formula  symmetry  system  functional  remark  result
GaBAs2  R3m  -  DFT-PBEsol  -  a 3.681 Å; lattice parameter c 18.39 Å
Mg3Zn2O5  I4/mmm  In atom occupying a Zn lattice site (InZn), 25% In  SCAN  doubtful  net spin magnetic moment per cell 0.280 μB; largest atomic spin magnetic moment 0.075 μB
La3ScGe3  P-6m2  -  DFT (r2SCAN)  -  electronic density of states near the Fermi level (within about 0.4 eV) 0.415 states/eV per atom
W2S3Se  Cm  -  rev-vdW-DF2  -  V/N 18.7 Å3/atom